DFT results

formula & symmetry & system & theory & net magnetic moment [μB/atom] \\
\hline
NbCo3 intermetallic & No. 166 & (0001) slab, 14.4 Å thick film & PBEsol & 0.29 \\
strontium cobalt platinum oxide (Sr2CoPtO6) & No. 87 & (100) slab, 10.5 Å thick film & HISS & 0.30 \\
Cs2UBr6 & Fm-3m & (111) surface, 12.7 Å film & rMS-RPBEl & 0.22 \\
Mg2Co3Ga intermetallic & No. 194 & (10-10) slab, 4.2 Å thick film & PBEsol & 0.59 \\